Computed values

According to HSEsol, MnCu₂Ga (Fm3̄m, #225) has a bulk modulus K of 119 GPa.
According to optB86b-vdW, ZrNbAl₄ (F4̄3m, #216) (-0.5% biaxial strain in the (001) plane) has an average DOS within approximately ±0.2 eV of the Fermi level of 0.382 states/eV per atom, a strain energy of 0.798 meV per atom and an average in-plane stress (σxx + σyy)/2 (tensile > 0) of -1.503 GPa.